{"formula": "Sn₃SrBaO₈", "sg": "Cm, No. 8", "xc": "LDA (VWN)", "remark": "doubtful: it includes the strain energy of another functional's geometry", "mixing energy relative to Ba₂Sn₃O₈ and Sr₂Sn₃O₈ in the C2/m structure [meV atom⁻¹]": 7.180}